{"formula": "Mo adatom (single) on Mo(110), top layer Mo_3Cu in composition", "xc": "transition-state theory on RPBE with r2SCAN+rVV10's prefactor", "remark": "not checked against measurements; the added element's arrangement is assumed; the prefactor is assumed, and may be tenfold off", "kex per path, adatom ↔ surface atom (T = 25 °C) [s⁻¹]": 1.6e-05, "kex per path, adatom ↔ surface atom (T = 100 °C) [s⁻¹]": 0.043, "kex per path, adatom ↔ surface atom (T = 250 °C) [s⁻¹]": 360, "kex per path, adatom ↔ surface atom (T = 400 °C) [s⁻¹]": 53000}